Calculated properties

With r²SCAN+SOC + Boltzmann transport with a constant mean free path, we obtain for Ir3Ge7-type Mo3Sb7 (r2SCAN structure) (remark: the same calculation in r2SCAN missed its lab check) a Hall carrier density at 295 K from the absolute value of the average Hall coefficient of 8.67 ×10²² cm⁻³ and a Hall mobility per nm of mean free path at 295 K of 0.283 cm² V⁻¹ s⁻¹.
With a collision-limit estimate on PBE0-D3(BJ), we obtain for the gas-phase reaction CoCp(CO)(PEt3) → CoCp(PEt3) + CO (remark: not checked against measurements; the functionals disagree widely) an upper-limit estimate of log10(k∞ / s⁻¹) at T = 200 °C of 3.8, an upper-limit estimate of log10(k∞ / s⁻¹) at T = 300 °C of 6.6 and an upper-limit estimate of log10(k∞ / s⁻¹) at T = 400 °C of 8.5.
Calculations on Lu- and Ta-codoped o-ZrO2 (Pca2₁), Lu at 12.5% and Ta at 12.5% of the cation sublattice (stress-free, one quasi-random Zr24Lu4Ta4O64 cell, single domain, axis 1 the long one and 3 along the polarization as counted from fluorite) with r²SCAN+rVV10 (remark: not checked against measurements) yield a C44 of 86 GPa, a C55 of 86 GPa and a C66 of 124 GPa.
Calculations on an O atom (neighbours Ga at 1.85 Å (which has 4 O), Ga at 1.87 Å (3 O), In at 2.14 Å (6 O); 2.6 Å from the defect) at an O vacancy (charge +1; the missing O was bonded to 3 Ga; nearest metals Ga at 1.5 Å, Ga at 2.4 Å, Ga at 2.7 Å, Ga at 2.8 Å and Ga at 3.1 Å) in a-In-Ga-O (cation ratio In:Ga = 1:5) with LAK on r²SCAN geometries (remark: a learned potential made the glass; it may ionize in a larger cell; this form is never the stable one in HSE06) yield a s-projected atomic spin population (PAW sphere) of 0.013 electrons and a p spin population ρp inside the atom's PAW sphere of 0.051 electrons.
Calculations on F_C in diamond (C) (in its lowest form at each charge) with hybrid DFT (HSE06) yield an algebraically smallest eigenvalue of Pij, the elastic dipole tensor, in the +1 charge state with EF at the valence-band edge (positive if the crystal expands) of 14.8 eV, a median eigenvalue of Pij for q = +1 and EF = Ev (positive = lattice expansion) of 17.4 eV and a maximum principal elastic dipole, charge +1, EF − E_VBM = 0 (positive for expansion) of 22.1 eV.
With rev-vdW-DF2, we obtain for NH2NH adsorbed on Rh(111) precovered with 1.3 acac per nm² (1.57 nm² cell, acac: acetylacetonate) a d_min(N–Rh), adsorbate N to surface Rh of 2.07 Å, a d_max(N-H) within the adsorbate of 1.04 Å and a N-N bond length of the adsorbed species of 1.45 Å.
Calculations on Sn on Cd's site in zinc-blende CdS (space group F-43m) with DFT (r2SCAN) (remark: this charge state isn't settled) yield a QTAIM charge of the Sn atom with the defect in the +2 charge state of 1.65 e and a QTAIM charge of the Sn atom with the defect in the 0 charge state of 1.07 e.
Calculations on the gas-phase reaction CH3C(CH2)NC(CH3)NCCH2 → CH3C(CH2)NCCH2 + CH2CNH with CCSD(T)//PBE0-D3(BJ) (remark: the same calculation in ωB97M-V missed its lab check on main-group barriers) yield a single-step activation enthalpy at 298 K of 234.8 kJ mol⁻¹.
Calculations on the Ir(111) slab with a single Mn-for-Ir substitution at 2.2 Å depth with r²SCAN+rVV10 on rescaled rev-vdW-DF2 geometries (remark: the same calculation in rev-vdW-DF2 missed its lab check on pure metals) yield a substitutional formation energy referenced to a free Mn atom and solid Ir of -4.76 eV and an energy change on moving the impurity to this site from an equivalent site 4.4 Å below the surface of -0.42 eV.
Calculations on the 180-degree domain wall lying in (010) in ferroelectric Pca21 ZrO2 (with the tetragonal pattern reversed and the polar layers shifted by half a cell) with LDA on r²SCAN+rVV10 geometries (remark: not checked against measurements) yield a domain wall formation energy per unit area of 233 mJ/m² and a coherent domain-wall motion barrier per step, with O kept in its cation tetrahedron of 369.4 mJ/m².
With PBE0-D3(BJ)//ωB97X-D3(BJ), we obtain for the gas-phase dissociation GeF3I → GeF3 + I (remark: not checked against measurements) a BDE(0 K) of 2.73 eV.
Calculations on one absorbed water molecule (undissociated or split into a hydroxyl pair) in an amorphous oxide with cation ratio In:Ga:Zn = 1:3:2 (at a site beside a void where it rests at charge 0 as two hydroxyls, with O bonded to Zn at 1.94 Å, In at 2.14 Å, Zn at 2.39 Å, and O bonded to Zn at 2.04 Å, In at 2.18 Å, In at 2.42 Å) with DD-PBE0 (remark: a learned potential made the glass; not checked against measurements, and a related check on crystals missed; one site in one model) yield a relative energy of the two-OH form (intact molecule taken as zero) of -0.46 eV.
With r²SCAN on r²SCAN+rVV10 geometries, we obtain for a C atom (bonded to 3 H and C; one of 4 alike) of intact adsorbed Hf(NEtMe)4 on bare Ru(0001) surface (coverage 0.63 per nm²) a ground-state Bader charge of C of 0.00 e, a QTAIM charge of C in the presence of the core hole, including the hole's charge of -1.14 e, an adsorbate Bader electron gain in the core-hole state (overstates charge transfer) of 0.52 and a max–min spread in initial-state C 1s chemical shifts among like atoms of 0.20 eV.
Calculations on WClBr⁻ formation by electron attachment to gas-phase WCl2Br with loss of a neutral chlorine atom with CCSD(T)//ωB97X-D3(BJ) (remark: not checked against measurements; a ground state's spin is unsure) yield a thermochemical onset at 0 K of 2.40 eV.
Calculations on Al-terminated Al3Ti(110) with an adlayer of N atoms (1.4 nm² cell) with optB88-vdW//rev-vdW-DF2 (remark: not checked against measurements; the surface itself rearranges; may be far too high, as forms that rebuild the surface were set aside) yield a mean formation energy per adsorbate at 12.9 per nm², against N2(g) of -1.77 eV and a mean formation energy per adsorbate at 15.0 per nm², against N2(g) of -1.69 eV.
With transition-state theory on rev-vdW-DF2//r²SCAN+rVV10, we obtain for the etch step *WF4 + *F → WF5(g) (the W is an adatom, and takes F from the terrace) on (110) surface of tungsten carrying 3.5 F per nm² on the terrace (1.13 nm² cell) (remark: not checked against measurements; the products lie above the transition state; the reference surface isn't in its lowest form; the surface rearranged as it relaxed) a log10 of the rate constant of the barrier-crossing step at 25 °C, with k in s⁻¹ of -2.1, a log10 of the rate constant of the barrier-crossing step at 250 °C, with k in s⁻¹ of 3.8 and a log10 of the rate constant of the barrier-crossing step at 600 °C, with k in s⁻¹ of 7.0.
With DFT-PBEsol, we obtain for V_Al in Al3Pd2 (space group P-3m1) (remark: the same calculation in r2SCAN missed its lab check on diffusion in compounds) a defect formation energy (effective), E_f^eff, for the on-stoichiometry crystal at 300 °C of 2.09 eV.
With DFT (LDA), we obtain for polar o-ZrO2 with 6.25% of the cations replaced by Er and 1.56% of the O sites left vacant as compensation ((001) film at -2% biaxial strain, one quasi-random Zr30Er2O63 cell) (remark: not checked against measurements) a direction-averaged clamped-strain static permittivity of 24.3, a static dielectric constant perpendicular to the film plane at constant strain of 28.6, an average ion-clamped dielectric constant ε∞ of 5.42, an εa at fixed strain (static, long axis) of 19.8, an ε22^S (static) of 24.4 and a static dielectric tensor component ε33 at fixed strain, with 3 along the polar axis c of 28.6.
With PBEsol ΔSCF on r²SCAN+rVV10 geometries, we obtain for a Cl atom (bonded to 3 Cu of the surface; one of 3 alike) of reacted PCl3 (split into P (on Cu) and 3 × Cl (on Cu)) on bare Cu(111) (coverage 1.14 per nm²) (remark: not checked against measurements; other products may be lower) a ΔBE(Cl 2p3/2) vs. Cl bonded to P in PCl3(g) (adsorbate-free surface work function Φ added) of -3.13 eV.
With DFT (r2SCAN), we obtain for W_Ga in monoclinic Ga2O3 (on the Ga site with 6 O neighbours at a mean 2.00 Å, net spin 2 μB at charge +1 and 3 μB at charge 0) (remark: one charge would lose its carrier to a band) a ΔQ in the one-dimensional configuration coordinate diagram (+1/0) of 1.46 amu^½ Å and a max. atomic displacement, +1/0 of 0.10 Å.
With ωB97X-D3(BJ), we obtain for the pre-reaction complex of the gas-phase silylation AlF3 + Si2H6 → Al(SiH3)F2 + SiH3F (singlet) a Si–F separation for the bond created by the reaction of 3.08 Å and a Mayer bond order of the Si–F bond formed in the reaction of 0.03.
Calculations on the oxidation of the Si-Si bond in the silicon cluster model SiH2(OH)-SiH(SiH3)2 by H2O2 in aqueous solution (3 further explicit waters, etchant at 1 mol/L, multistep oxidation) with ωB97M-V/SMD//B3LYP-D4 (remark: this method missed its lab check) yield an electronic energy of the reactant complex relative to the isolated reactants of -36.5 kJ mol⁻¹, a relative electronic energy of TS1 (Si–O formation and H transfer, separated reactants set to zero) of 12.8 kJ mol⁻¹, a ΔEel (separated reactants → INT1 adduct) of 8.5 kJ mol⁻¹, a relative electronic energy of TS2 (2 H transfers, separated reactants as zero) of 21.2 kJ mol⁻¹, a ΔEel(separated reactants → adduct IM2) of -22.7 kJ mol⁻¹ and an electronic energy of the third transition state relative to the separated reactants (Si-O forms, Si-Si breaks, O-O breaks and H transfer) of 31.0 kJ/mol.
With hybrid DFT (HSE06), we obtain for Ti on Si's site in Si2CN4 (space group Aea2) (remark: this charge state isn't settled) a distance between Ti and its nearest neighbor N in the 0 charge state of 1.87 Å, a Ti displacement from the ideal lattice site, charge state 0 of 0.13 Å, a distance between Ti and its nearest neighbor N in the -1 charge state of 1.96 Å, a Ti displacement from the ideal lattice site, charge state -1 of 0.26 Å, a distance between Ti and its nearest neighbor N in the -2 charge state of 2.07 Å and a Ti displacement from the ideal lattice site, charge state -2 of 0.43 Å.
Calculations on a Cl atom (bonded to B, and to Mo of the surface; one of 3 alike) of intact adsorbed BCl3 on bare Mo(110) surface (coverage 0.89 per nm²) with PBEsol ΔSCF on r²SCAN+rVV10 geometries (remark: not checked against measurements; at best metastable, as a reacted form is lower) yield a ΔBE(Cl 2p3/2) vs. Cl bonded to B in BCl3(g) (adsorbate-free surface work function Φ added) of -2.38 eV.
Calculations on Ti(N(CH3)2)4 adsorbed on Si/Ti-terminated C54-TiSi2(131) (axes a < b < c) with optB88-vdW//rev-vdW-DF2 (remark: the same calculation in rev-vdW-DF2 missed its lab check; some starts fell apart, so it may be short-lived) yield a surface binding energy of the adsorbate, Eb (negative if bound) of -2.90 eV and a formation energy taking Ti(s), CH4(g), NH3(g) and H2(g) as the reference states of 2.56 eV.
With HISS + one-dimensional multiphonon theory with HSE06 coupling, we obtain for Pt_Ga in ZnGaInO4 (space group P2/m) (with its cations ordered, net spin 0 μB at charge +1 and 1 μB at charge 0) (remark: a lower electronic state was found; other routes probably dominate; such values missed their lab check badly, and real capture can be far faster) a direct multiphonon-emission cross section for conduction-band electron capture at 300 K, q = +1 of 1.1e-16 cm².
Calculations on gaseous Rh(C5Me5)⁺ (doublet, cation of: (pentamethylcyclopentadienyl)rhodium) with ωB97X-D3(BJ) yield a net Hirshfeld charge on the Rh atom of 0.48 e, a Hirshfeld charge on the pentamethylcyclopentadienyl ligand of 0.52 e, a Hirshfeld ρs(Rh) of 0.73 and a Hirshfeld spin population on the pentamethylcyclopentadienyl ligand of 0.27.
With PBE0-D3(BJ), we obtain for the gas-phase reaction AlH2Br → AlHBr + H a d(Al-H) to the leaving ligand in the reactant of 1.574 Å, a cumulative Wiberg-Mayer bond order of the leaving ligand to the remaining fragment of 0.90, a relaxed force constant of the dissociating bond of 220 N/m, a q_Bader(leaving ligand) in the reactant of -0.72 e and an electronic dissociation energy with fragments kept at their geometries in the reactant of 342 kJ mol⁻¹.
Calculations on an ordered monolayer of the alkene C4H8 (Si-H* + R-CH=CH2 → Si-CH2CH2R*, R = ethyl) on H-terminated Si(100)-(2×1) (one H per dimer atom) (3.38 molecules per nm², 2 per cell) with r²SCAN+rVV10 on rev-vdW-DF2 geometries (remark: not checked against measurements) yield a per-molecule reaction energy ΔEr (from the uncoated surface and gaseous reactant, ΔEr < 0 favorable) of -1.65 eV.
With HSE06 ΔSCF on r²SCAN+rVV10 geometries, we obtain for an F atom (in F6Mo; bonded to Mo, and to Al of the surface; one of 4 alike) of reacted MoF6 (turned into F6MoO (with O from the slab, on Al)) on amorphous Al2O3 with 7.2 F atoms/nm² (coverage 0.90 per nm²) (remark: its lab check passed, but had no case like this; one small patch, and a learned potential made the glass; the surface is metastable, as it has a lower form; other products may be lower) a F 1s core-electron binding energy (CEBE) from the adsorbate-free substrate's vacuum level on a scale anchored to one measured line of 692.64 eV.
With DFT-PBEsol, we obtain for the interface between two C11b WSi2(110) slabs with an interlayer of 7.1 Cl atoms per nm² (listed from the bottom up, close-packed rows parallel) (remark: the same calculation in r2SCAN missed its lab check; an idealized interface) a work of separation at the weakest cut of 0.49 J m-2.
With DFT (r2SCAN), we obtain for molecular O2 trapped interstitially in an amorphous In/Ga/Zn oxide, In:Ga:Zn = 2:3:1 (mean over sites beside voids) (remark: a learned potential made the glass; not checked against measurements, and a related check on crystals missed) an effective electron–electron correlation energy U of -0.16 eV.